Simulation summary

1. Hf2Sn2Se5S3, sheet: HSE06 (remark: doubtful: it includes the strain energy of another functional's geometry) ΔE_mix vs. isostructural 2D HfSnSe4 and 2D HfSnS4 -2.132 meV/atom